Computed values

According to transition-state theory on optB88-vdW//r2SCAN+rVV10 (no better than guessing on published processes), the initial uptake of MoCl5 after the inhibitor 3-hexyne (100 Pa; a full layer wherever it stays) on pair of bare Mo(110) and, as its reference, amorphous TiO₂ with 4.1 OH/nm² (precursor at 10 Pa) (remark: r2SCAN+rVV10 missed its lab check on sticking probabilities; first steps on ideal surfaces, not a film's selectivity; one patch of a glass that a learned potential made; the limits are for a further step that takes 1 s or no time; this approach missed its lab check on selectivity; uptake on Mo(110) is rough; uptake on TiO2 is rough) has a lower limit of log10 of the uptake rate on Mo(110) over that on TiO2 (400 °C) of -4.4, a lower limit of log10 of the uptake rate on Mo(110) over that on TiO2 (550 °C) of -6.2, a upper limit of log10 of the uptake rate on Mo(110) over that on TiO2 (400 °C) of 0.1 and a upper limit of log10 of the uptake rate on Mo(110) over that on TiO2 (550 °C) of 0.4.